DFT results

tetragonal Ca-Hg-Sn compound CaHgSn<sub>2</sub> (P4/mmm) was studied in PET-OMat-S (machine-learned potential), where its lowest Γ-point phonon frequency excluding acoustic modes (imaginary reported as negative) equals 45.09 cm⁻¹.
Within PET-OMAD-S (machine-learned potential), hexagonal TaNb<sub>2</sub>P<sub>3</sub> (tantalum niobium phosphide) (P-6m2) is found to have a lowest Γ-point phonon frequency excluding acoustic modes (imaginary reported as negative) of 133.4 cm⁻¹.
Sr2PdO3 (Immm) was studied in PET-OMat-S+D3(BJ) (machine-learned potential), where its lowest Γ-point phonon frequency excluding acoustic modes (imaginary reported as negative) equals -128.6 cm⁻¹.
CSi3 (P3m1) was studied in DFT-PBEsol, where its lowest Γ-point phonon frequency excluding acoustic modes (imaginary reported as negative) equals 94.64 cm⁻¹.
Within DFT-PBE, trigonal ordered Sc<sub>0.25</sub>In<sub>0.25</sub>Al<sub>0.5</sub>N (P3m1) (biaxial ε<sub>∥</sub> = -0.75%, (11-20) plane) is found to have a lowest Γ-point phonon frequency excluding acoustic modes (imaginary reported as negative) of 83.71 cm⁻¹, an average electronic part of the relative permittivity of 5.912 and a directionally averaged long-wavelength refractive index of 2.432.
Within DFT (LDA), alpha-Y (uniaxial [11-20] strain of +1.5%, laterally clamped) is found to have a lowest Γ-point phonon frequency excluding acoustic modes (imaginary reported as negative) of 87.25 cm⁻¹.
Ca2BiCl (P3m1) was studied in PET-MAD-S 1.6 (machine-learned potential), where its lowest Γ-point phonon frequency excluding acoustic modes (imaginary reported as negative) equals 64.90 cm⁻¹.
rhombohedral ordered HgS<sub>0.5</sub>Se<sub>0.5</sub> (R3m) was studied in PET-OMat-S (machine-learned potential), where its lowest Γ-point phonon frequency excluding acoustic modes (imaginary reported as negative) equals 23.92 cm⁻¹.
rutile HfO<sub>2</sub> (uniaxial [110] strain of +3%, laterally clamped) was studied in DFT-PBEsol, where its lowest Γ-point phonon frequency excluding acoustic modes (imaginary reported as negative) equals 92.54 cm⁻¹, its average electronic part of the relative permittivity equals 4.717 and its directionally averaged long-wavelength refractive index equals 2.172. Measurements on unstrained HfO2 (phase not stated) find an electronic permittivity of 4 (from refractive index squared) and a refractive index of 1.95 (infrared).
fluorite-type SrCl<sub>2</sub> (Fm-3m) (biaxial ε<sub>∥</sub> = +2%, (001) plane) was studied in DFT-PBEsol, where its lowest Γ-point phonon frequency excluding acoustic modes (imaginary reported as negative) equals 129.1 cm⁻¹, its average electronic part of the relative permittivity equals 2.973, its directionally averaged long-wavelength refractive index equals 1.724 and its Δn (n<sub>e</sub> − n<sub>o</sub>) equals -0.005. Experiment gives unstrained SrCl2 (Fm-3m) a refractive index of 1.65 (at 589 nm). Experiment gives unstrained SrCl2 (fluorite, Fm-3m) an electronic permittivity of 2.72 (low temperature).
tetragonal ordered CdS<sub>0.5</sub>Se<sub>0.5</sub> (P-4m2) (biaxial ε<sub>∥</sub> = +4.5%, (001) plane) was studied in PET-OMat-S (machine-learned potential), where its lowest Γ-point phonon frequency excluding acoustic modes (imaginary reported as negative) equals 51.59 cm⁻¹.
Within MACE-MPA-0 (machine-learned potential), orthorhombic ZnMgGeO<sub>4</sub> (I2<sub>1</sub>2<sub>1</sub>2<sub>1</sub>) is found to have a lowest Γ-point phonon frequency excluding acoustic modes (imaginary reported as negative) of 85.46 cm⁻¹.
Within MACE-MPA-0 (machine-learned potential), orthorhombic VSbO<sub>5</sub> (Amm2) is found to have a lowest Γ-point phonon frequency excluding acoustic modes (imaginary reported as negative) of -440.0 cm⁻¹.
Within DFT-PBE, orthorhombic TiSiO<sub>4</sub> (Cmmm) is found to have a lowest Γ-point phonon frequency excluding acoustic modes (imaginary reported as negative) of 25.86 cm⁻¹.
tetragonal SmMn<sub>2</sub>Si<sub>2</sub> (samarium manganese silicide) (I4/mmm) (biaxial ε<sub>∥</sub> = -3%, (001) plane) was studied in MACE-MPA-0 (machine-learned potential), where its lowest Γ-point phonon frequency excluding acoustic modes (imaginary reported as negative) equals 151.3 cm⁻¹.
Within SevenNet-0 (machine-learned potential), Li2TaNbS6 (R3) is found to have a lowest Γ-point phonon frequency excluding acoustic modes (imaginary reported as negative) of 60.64 cm⁻¹.